DFT results

Formula, Symmetry, Theory, Mean Ca–neighbor distance (13 nearest neighbors) [Å]
orthorhombic Ba5CaSr3Mg3, Cmm2, r2SCAN meta-GGA, 4.089